Simulation summary

substrate-free HfO2 film 3 cation layers thick, cut parallel to the (101) plane of the tetragonal P42/nmc crystal, orientation given for a 3.6 × 3.6 × 5.2 Å bulk cell, each surface carrying 4 adsorbed H2O per 45 Å²
functional: HSE06 on r2SCAN+rVV10 geometries
remark: this method missed its lab check; it may have no barrier to the lower form; sensitive to the arrangement of H; only metastable; the k-mesh can miss a band edge
ionisation energy (from the bulk band edge, mean of both faces): 6.44 eV

a free-standing (111) film of 5 cation layers cut from polar orthorhombic (Pca21) ZrO2, polar axis c, bare
functional: one-shot HSE06 on r2SCAN+rVV10 orbitals and geometries
remark: not checked against measurements; the k-mesh can miss a band edge
ionisation energy (polarization's positive face): 6.47 eV
ionisation energy (polarization's negative face): 7.91 eV
electron affinity (polarization's positive face): 2.38 eV
electron affinity (polarization's negative face): 3.81 eV
calculated band gap (counting any surface states): 4.1 eV

free-standing Hf0.5Zr0.5O2 slab (parent phase: polar orthorhombic Pca21, orientation: (100), cation layers: 6), polar axis c, Hf and Zr in alternate planes, with 1 × (3 O replaced by 2 N) on each face per 26 Å² cell
functional: one-shot HSE06 on r2SCAN+rVV10 orbitals and geometries
remark: this method missed its lab check; the k-mesh can miss a band edge
ionisation energy (from the bulk band edge, polarization's positive face): 8.66 eV
ionisation energy (from the bulk band edge, polarization's negative face): 8.92 eV